[ωB97M-V//ωB97X-D3(BJ)] dissociation of TaF₄(NiPr₂) into TaF₃(NiPr₂) and F in the gas phase (remark: not checked against measurements): bond cleavage energy at 0 K = 6.01 eV
[ωB97M-V//ωB97X-D3(BJ)] gas-phase dissociation Pd(MeCp)(allyl) → Pd(allyl) + MeCp (remark: not checked against measurements): bond cleavage energy at 0 K = 2.98 eV
[r2SCAN-D4//ωB97X-D3(BJ)] gas-phase dissociation YCp2(SH) → YCp2 + SH (remark: not checked against measurements): bond cleavage energy at 0 K = 4.20 eV
[ωB97M-V//ωB97X-D3(BJ)] dissociation of gaseous ZrCl₃(NiPr₂) into ZrCl₃ and NiPr₂ (remark: not checked against measurements): bond cleavage energy at 0 K = 3.94 eV
[PBE0-D3(BJ)//ωB97X-D3(BJ)] gas-phase dissociation Ti(vinyl)(NMe2)3 → Ti(vinyl)(NMe2)2 + NMe2 (remark: not checked against measurements): bond cleavage energy at 0 K = 3.30 eV
[B2GP-PLYP-D3(BJ)//ωB97X-D3(BJ)] gas-phase dissociation La(NMe2)2(OH) → La(NMe2)2 + OH (remark: not checked against measurements): bond cleavage energy at 0 K = 5.14 eV
[CCSD(T)//ωB97X-D3(BJ)] gas-phase dissociation WCp2H2 → WCpH2 + Cp (remark: not checked against measurements; some of this molecule's thresholds have a large triples correction; a ground state's spin is unsure): bond cleavage energy at 0 K = 5.69 eV
[ωB97M-V//ωB97X-D3(BJ)] gas-phase dissociation TiCl3(dmp) → TiCl2(dmp) + Cl, dmp: 3-dimethylaminopropyl (remark: not checked against measurements): bond cleavage energy at 0 K = 3.44 eV
[PBE0-D3(BJ)//ωB97X-D3(BJ)] gas-phase dissociation BMe2(tBu) → BMe2 + tBu (remark: not checked against measurements): bond cleavage energy at 0 K = 3.73 eV
[B2GP-PLYP-D3(BJ)//ωB97X-D3(BJ)] gas-phase dissociation MnCp(CO)2(OH2) → MnCp(CO)2 + H2O (remark: not checked against measurements; a ground state's spin is unsure; spin-contaminated): bond cleavage energy at 0 K = 1.25 eV
[ωB97M-V//ωB97X-D3(BJ)] gas-phase dissociation BBr3(NHMe2) → BBr3 + HNMe2 (remark: not checked against measurements): bond cleavage energy at 0 K = 1.48 eV
[ωB97M-V//ωB97X-D3(BJ)] gas-phase dissociation MoCl4(thf)2 → MoCl3(thf)2 + Cl, thf: tetrahydrofuran (remark: not checked against measurements): bond cleavage energy at 0 K = 2.83 eV
[CCSD(T)//ωB97X-D3(BJ)] the gas-phase dissociation Rh(allyl)(CO)2 → Rh(allyl)(CO) + CO (remark: not checked against measurements): bond cleavage energy at 0 K = 1.90 eV
[r2SCAN-D4//ωB97X-D3(BJ)] gas-phase dissociation RhCp(CO)(NCMe) → RhCp(NCMe) + CO, NCMe: acetonitrile (remark: not checked against measurements): bond cleavage energy at 0 K = 1.93 eV
[PBE0-D3(BJ)//ωB97X-D3(BJ)] gas-phase dissociation As(OH)(OiPr)2 → As(OH)(OiPr) + OiPr (remark: not checked against measurements): bond cleavage energy at 0 K = 3.28 eV
[r2SCAN-D4//ωB97X-D3(BJ)] gas-phase dissociation YEt2(OH) → YEt(OH) + C2H5 (remark: not checked against measurements): bond cleavage energy at 0 K = 2.49 eV
[CCSD(T)//ωB97X-D3(BJ)] gas-phase dissociation BMe2(SiMe3) → BMe2 + SiMe3 (remark: not checked against measurements): bond cleavage energy at 0 K = 3.66 eV
[r2SCAN-D4//ωB97X-D3(BJ)] gas-phase dissociation TiPh(OMe)3 → Ti(OMe)3 + Ph (remark: not checked against measurements): bond cleavage energy at 0 K = 2.85 eV
[CCSD(T)//ωB97X-D3(BJ)] gas-phase dissociation SeCl(NHtBu) → Se(NHtBu) + Cl (remark: not checked against measurements): bond cleavage energy at 0 K = 2.53 eV
[r2SCAN-D4//ωB97X-D3(BJ)] gas-phase dissociation CoFCl(tmeda) → CoCl(tmeda) + F, tmeda: tetramethylethylenediamine (remark: not checked against measurements): bond cleavage energy at 0 K = 5.07 eV
[CCSD(T)//ωB97X-D3(BJ)] the gas-phase dissociation GeMe3(NHMe) → GeMe2(NHMe) + CH3 (remark: not checked against measurements): bond cleavage energy at 0 K = 3.35 eV
[PBE0-D3(BJ)//ωB97X-D3(BJ)] gas-phase dissociation AlMe2(iPr-amd) → AlMe(iPr-amd) + CH3, iPr-amd: N,N'-diisopropylacetamidinato (remark: not checked against measurements): bond cleavage energy at 0 K = 3.53 eV
[CCSD(T)//ωB97X-D3(BJ)] gas-phase dissociation AlCl3(PMe3) → AlCl3 + PMe3 (remark: not checked against measurements): bond cleavage energy at 0 K = 1.54 eV
[r2SCAN-D4//ωB97X-D3(BJ)] gas-phase dissociation MnCp(CO)2(PH3) → Mn(CO)2(PH3) + Cp (remark: not checked against measurements; the double hybrid and the other functionals disagree): bond cleavage energy at 0 K = 4.70 eV